Simulation summary

DFT (PBEsol) predicts that the (110) surface of antiperovskite Cr₃GaN (no spin) has an electron work function of 4.37 eV. HSE06 hybrid DFT predicts that beta-Ge3N4 [P63/m] has a computed VBM–CBM gap of 3.62 eV. r²SCAN+rVV10 predicts that the (110) surface of Ga₂MgN₄Si [Pmn2₁] (atoms: as cut, against: InP) has an IE (semilocal DFT) of 5.38 eV, an electron affinity (semilocal DFT) of 1.96 eV, a ΔEc relative to InP without a hybrid functional of 2.36 eV, a hole injection barrier from InP without a hybrid functional of 0.00 eV and a semilocal min(CBO, VBO) vs. InP of 0.00 eV. r2SCAN meta-GGA predicts that the (310) surface of tetragonal zircon BiO₄V [I4₁/amd] has an E_surf of 0.46 J m-2.